Calculated properties

DFT (PBEsol) run on delafossite CuScO2 (R-3m), at 6 GPa finished: average DOS within approximately ±0.2 eV of the Fermi level = 1.053 states/eV per atom, average Fermi velocity = 1.657 10⁵ m/s